Computed values

Calculations on HoUSe4 (space group C2/m) with r²SCAN+rVV10 yield a m<sub>e</sub>*[010] of 3.9 m_e, an effective mass m<sub>n</sub>* for electrons 8° away from the c axis of 8.6 m_e and an electron effective mass at 8° from the normal to the bc plane of 22 m_e.

Calculations on C4H15NO12Si5 (space group P21) with r²SCAN+rVV10 yield a CBM effective mass of 0.57 m_e.